Simulation summary

rhombohedral Nb7HfBaK7O24 [No. 160] / r²SCAN, for one domain at 0 K / magnitude of the longitudinal piezoelectric coefficient d_33 along c: 8.7 pC/N
triclinic Mo3FeS4 [No. 2] / DFT-r2SCAN / calculated band gap: 0.46 eV